DFT results

rev-vdW-DF2 run on cyclo[CH(O)CH₂CHCHCHCH](ads) on Ru(101̄5) finished: minimum adsorbate–surface O–Ru distance = 2.08 Å, minimum adsorbate–surface C–Ru distance = 2.16 Å, oxygen–carbon bond length in the adsorbate = 1.49 Å, longest C–C bond in the adsorbed species = 1.52 Å
vdW-DF2 run on iPrOH adsorbed on bare RuO2(110), molecularly adsorbed at 0.85 per nm² finished: shortest O-Ru bond length between adsorbate and surface = 2.21 Å
r2SCAN+rVV10 run on iPrOH adsorbed on bare RuAl(110), molecularly adsorbed at 1.00 per nm² finished: shortest O-Ru bond length between adsorbate and surface = 2.26 Å, largest C-O bond length change, adsorbed minus free molecule = 0.024 Å, largest C-H bond length change, adsorbed minus free molecule = 0.018 Å